1. rock-salt ZnO [Fm-3m], +3% shear strain between [110] and [001]: DFT-r2SCAN calculated band gap 1.53 eV [expt.: unstrained ZnO (phase not stated): band gap = 3.37 eV (direct, bulk, approximate)]